Simulation summary

Calculations on Th₂CF₂ (P3̄m1, #164) (spin-orbit: if heavy) with the bands' velocities (r2SCAN, with PBEsol's spin-orbit correction) yield a plasma energy in r2SCAN, with any correction for spin-orbit coupling of 3.36 eV.
With the bands' velocities (r2SCAN, with PBEsol's spin-orbit correction), we obtain for SnCu₂Mg (P6₃/mmc, #194) (spin-orbit: if heavy) a plasma energy in r2SCAN, with any correction for spin-orbit coupling of 5.09 eV.